Calculated properties

Calculations on a surface Cu atom (bonded to 9 Cu, and to N of the adsorbate; 0.2 Å above the adsorbate-free surface's top heavy atom; one of 2 alike) beside intact adsorbed Sb(NMe2)3 on bare Cu(111) (coverage 1.14 per nm²) with RPBE ΔSCF on r2SCAN+rVV10 geometries (remark: its lab check passed, but had no case like this) yield a core-level Cu 2p3/2 binding energy (from the Fermi level, calibrated to one measured line) of 932.56 eV and a core-level Cu 2p3/2 binding-energy shift (relative to the substrate's own line) of -0.25 eV.